HfZrO₄ (space group Pc), pair made of F on the O site and F on the O site (F_O–F_O), polar orthorhombic phase, Hf and Zr in alternate (001) planes, charge +1, spin 1/2, on the O site with 1 Hf and 2 Zr at a mean 2.11 Å and the O site with 2 Hf and 1 Zr at a mean 2.11 Å, about C1 symmetry, nucleus: Zr with 7 O at 2.06 to 2.26 Å, 3.42 Å from the atom with the most spin / DD-PBE0 on HSE06 geometries (remark: not checked against measurements; this charge is never the stable one) / CQ(⁹¹Zr): -21.3 MHz
monoclinic ZrO₂ (space group P2₁/c), pair made of the O vacancy and Ca on the Zr site (V_O–Ca_Zr), charge +1, spin 1/2, on the O site with 3 Zr at a mean 2.09 Å, about C1 symmetry, nucleus: Zr with 7 O at 2.03 to 2.27 Å, 2.15 Å from the atom with the most spin / r2SCAN on HSE06 geometries (remark: this charge is never the stable one) / CQ(⁹¹Zr): -14.1 MHz / spin density integrated over the atom's Voronoi cell: -0.014 electrons